Formula, Symmetry, Functional, Magnetic moment per atom [Bohr magnetons per atom]
CaCu3Ti4O12, Im-3, r2SCAN, 0.0